| formula | system | functional | remark | shortest O–Al bond length [Å] | maximum O–Al bond length [Å] | O–V bond length to the adsorbate [Å] | H-bond distance as acceptor, measured to the H on the donor O [Å] |
|---|---|---|---|---|---|---|---|
| hydroxylated (0001) surface of α-Al2O3 with a bridging OH density of 15.3 nm⁻² | surface O atom (bonded to 2 Al, and to V of the adsorbate; accepting an H bond from O; level with the adsorbate-free surface's top heavy atom) beside the adsorbed product of the step O-H* + VOCl3 → O-VOCl2* + HCl, coverage 0.73 per nm² | r²SCAN+rVV10 | the product may have lower forms | 1.85 | 1.96 | 1.79 | 2.28 |